DFT results

| crystal | case | theory | remark | harm. freq. [cm-1] |
|---|---|---|---|---|
| α-cristobalite SiO2(101) with 4.9 single silanols per nm² | band of the O-H stretch of OH bonded to Ga and Hf (one mode per cell) at the reacting site after the step Hf-O-H* + GaMe3 → Hf-O-GaMe2* + CH4 (earlier: HfCl4 binds at O-H and loses Cl as HCl, then H2O replaces the grafted group's Cl with OH, releasing HCl (three times)), 1.6 nm² cell | GGA-PBEsol | such values missed their lab check in r2SCAN+rVV10; the product may have lower forms | 3761 |